Calculated properties

disordered RuO₂ layer with 3.8 OH per nm² on Ru(0001), modelling ruthenium's native oxide, vs. non-crystalline SiO₂ with 4.1 OH per nm², initial uptake of tetrakis(dimethylamido)molybdenum with no inhibitor, precursor pressure of 10 Pa by transition-state theory on optB88-vdW//r2SCAN+rVV10 (no better than guessing on published processes) (remark: r2SCAN+rVV10 missed its lab check on sticking probabilities; first steps on ideal surfaces, not a film's selectivity; one patch of a glass that a learned potential made; the slab has a lower form; this approach missed its lab check on selectivity; uptake on SiO2 may be too high; uptake on oxidised Ru may be too high) -> log10 of the uptake rate on oxidised Ru over that on SiO2 (150 °C) 0.0, log10 of the uptake rate on oxidised Ru over that on SiO2 (250 °C) 0.0, log10 of the uptake rate on oxidised Ru over that on SiO2 (350 °C) 0.0